Y/V co-doped tetragonal Hf$_{0.5}$Zr$_{0.5}$O$_{2}$ (P42/nmc) with 9.38% Y and 9.38% V on the cation sites (stress-free, one quasi-random Hf13Zr13Y3V3O64 cell) was studied in r2SCAN+rVV10, where its effective coordination of Y atoms equals 7.5, its average bond length of Y equals 2.303 angstrom, its effective coordination of Hf atoms equals 6.5, its average bond length of Hf equals 2.131 angstrom, its effective coordination of Zr atoms equals 6.3 and its average bond length of Zr equals 2.133 angstrom.

Within r2SCAN+rVV10, HfO$_{2}$:Y,Gd (antipolar Pbca, Y = 6.25% of cations, Gd = 6.25% of cations, compensating V_O = 3.12% of O sites) (stress-free, one quasi-random Hf28Y2Gd2O62 cell) is found to have an effective coordination of Y atoms of 6.7, an average bond length of Y of 2.268 angstrom, an effective coordination of Hf atoms of 6.5, an average bond length of Hf of 2.123 angstrom, an effective coordination of Gd atoms of 7.1 and an average bond length of Gd of 2.352 angstrom.

Y-doped Pbcn HfO$_{2}$ (6.25 cat.% Y) with compensating O vacancies on 1.56% of O sites (clamped to the polar phase's (111) plane at +3% biaxial strain, in its own lowest orientation, one quasi-random Hf30Y2O63 cell) was studied in r2SCAN+rVV10, where its effective coordination of Y atoms equals 5.7, its average bond length of Y equals 2.248 angstrom, its effective coordination of Hf atoms equals 5.8, its average bond length of Hf equals 2.091 angstrom, its effective coordination of O atoms equals 2.9 and its average bond length of O equals 2.098 angstrom.